DFT results

triclinic Ge3 O16 Si1 Sr8 (space group P1) by rigid-ion Morse (force field) → B0 69 GPa
monoclinic Cr1 Rh1 Ta2 V2 (space group Pm) by DFT-r2SCAN → theoretical Eg 0.00 eV
monoclinic C1 Cu1 S2 Sb2 (space group Cm) by DFT-PBEsol → D(E) averaged from about 0.4 eV below to about 0.4 eV above EF 0.386 states/eV per atom
tetragonal Ge1 Sc2 Te4(100) slab (space group I-4m2), 8.7 Å slab by DFT-r2SCAN → E_vac − E_VBM 4.85 eV
rhombohedral Al8 C3 N4 (space group R-3m), Cl substituting for N (Cl_N) (site 2 of 2), 1 in every 12 substituted by DFT-HSE06 → D(E) averaged from about 0.4 eV below to about 0.4 eV above EF 0.077 states/eV per atom
orthorhombic Hg2 O3 Zn1(100) slab (space group Cmc21), 10.5 Å slab by EV93 → theoretical smallest direct gap 0.585 eV
monoclinic Ca3 Hf4 O12 Sr1 (space group Pm), P substituting for O (P_O) (site 4 of 8), 1 in every 24 substituted by DFT-PBEsol → total spin moment ms of the cell 1 μB, largest local magnetic moment (spin contribution) 0.446 μB
rhombohedral Ga5 N2 P2 Sb1(11-20) slab (space group R3m), 3.6 Å slab by HISS+SOC → theoretical Eg 2.73 eV
orthorhombic Ba1 Sr2 Zn4 (space group Immm) by DFT-HSE06 → D(E) averaged from about 0.2 eV below to about 0.2 eV above EF 0.733 states/eV per atom
rhombohedral BiAlO3, Rh substituting for Bi (Rh_Bi), 1 in every 8 substituted by PET-OMat-S (machine-learned potential) → ΔE_sub 2.75 eV
Hf1 Mn1 Rh1 Ti1, film with its surfaces parallel to the (110) planes, ~9 Å thick, outermost Mn replaced by Re by DFT-HSE06 → D(E) averaged from about 0.2 eV below to about 0.2 eV above EF 0.410 states/eV per atom
Ba3Ti2O6 (space group I4/mmm), (101) surface, 11.7 Å film by SevenNet-l3i5 (machine-learned potential) → E_surf 0.55 J/m^2
monoclinic lutetium pyrosilicate (Lu2Si2O7) (space group C2/m), Rh substituting for Si (Rh_Si), 25% Rh-doped by DFT-r2SCAN → total spin moment ms of the cell 1 μB, largest local magnetic moment (spin contribution) 0.496 μB
rhombohedral Al2 Te6 Zn3 (space group R3), neutral Al vacancy (V_Al) (site 2 of 2), 33-site supercell by AM05 (remark: doubtful: the moment doesn't fit the electron count, so bands are partly filled on this k-mesh) → total spin moment ms of the cell 0.655 μB, largest local magnetic moment (spin contribution) 0.079 μB
monoclinic Ag4 Ge1 Si1 Te6 (space group Cm) by B3PW91 (remark: doubtful: it includes the strain energy of another functional's geometry) → formation energy referenced to the Cmc21 phases of Ag2SiTe3 and Ag2GeTe3 -0.441 meV atom⁻¹
monoclinic Al4 C5 Zr2 (space group C2/m), Co substituting for Al (Co_Al) (site 2 of 2), 1 in every 12 substituted by HSEsol → D(E) averaged from about 0.4 eV below to about 0.4 eV above EF 0.151 states/eV per atom, spin polarization near EF 15.98 %, total spin moment ms of the cell 2.424 μB, largest local magnetic moment (spin contribution) 2.248 μB
LiCoSO4F (space group P-1), Mn substituting for Co (site 1 of 2), 1 in 4 by AM05 → total spin moment ms of the cell 13.97 μB, largest local magnetic moment (spin contribution) 4.534 μB
ScBiS3 (space group P21/m), (100) surface, 12.2 Å film by DFT-HSE06 → mean distance to the closest neighbouring atom 2.548 Å, slab thickness between the outermost nuclei 12.07 Å, shortest interatomic distance 2.374 Å
tetragonal Cu3 Ru1 Y4(110) slab (space group P4/mmm), 4.8 Å slab by DFT (LDA) → D(E) averaged from about 0.2 eV below to about 0.2 eV above EF 0.817 states/eV per atom
cubic Ba1 Mn1 O6 Sr1 Zr1 (space group F-43m) by TASK (remark: not the ground state; doubtful) → electron effective mass 0.40 m_e
hexagonal C1 Sb2 Ti6 (space group P-62m), B substituting for C (B_C), 1 in every 6 substituted by PET-MAD-S 1.6 (machine-learned potential) → ΔE_sub -0.64 eV
La3Ni2N3P2 (space group I4/mmm) by DFT-PBEsol → average volume per atom 15.1 Å³/atom
triclinic Ba1 Rh2 Si9 (space group P-1), neutral interstitial H atom (H_i), 48-site supercell by DFT-r2SCAN → maximum host-atom displacement 0.225 Å
rhombohedral tricalcium tungstate (Ca3WO6) (space group R-3), vanadium substituting for W (site 1 of 2), 1 in every 4 substituted by DFT-r2SCAN → a-axis length 9.361 Å, c 10.86 Å, average distance from the dopant site to its 6 nearest neighbors 1.879 Å, ΔV_atom/V_atom -0.896 %
orthorhombic Sn1 Te4 Zr1(110) slab (space group Imma), 5.6 Å slab by DFT-HSE06 (remark: doubtful: this k-mesh is coarse for a metal) → electron work function 4.93 eV
beta-cobalt pyroarsenate(110) slab (space group C2/m), 14.9 Å slab by r2SCAN+rVV10 (remark: doubtful: the cells may differ in a second way, such as a distortion that only some of them made, so their differences needn't come from the stated change) → E_vac − E_VBM 6.17 eV
monoclinic Li2 Pb2 S3 (space group C2/m) by DFT (LDA) (remark: doubtful: it relaxed to a cell whose proportions differ from the given one's by over 8%) → electron effective mass 0.18 m_e
rhombohedral Mn3 O7 Zn1 (space group R-3), Cd substituting for Zn (Cd_Zn), 1 in every 4 substituted by DFT-r2SCAN (remark: not the ground state) → a-axis length 7.535 Å, c 14.67 Å, average distance from the dopant site to its 4 nearest neighbors 2.119 Å, ΔV_atom/V_atom 2.813 %
LaY2Sc3O9 (space group P1) by r2SCAN0 → theoretical largest eigenvalue gap in the neighborhood of the Fermi level 5.989 eV, theoretical ε(lowest unoccupied) − ε(highest occupied) 5.989 eV
PdCu2Sn2 (space group P-6m2) by r2SCAN+SOC → theoretical Eg 0.00 eV
monoclinic Cs2 H1 Pb1 Sb1(010) slab (space group P21/m), 9.3 Å slab by DFT-HSE06 → CBM depth below vacuum 2.37 eV
H1 I1 O1 Pb1, two-dimensional (2D) nanosheet by DFT-r2SCAN → E_vac − E_VBM 6.03 eV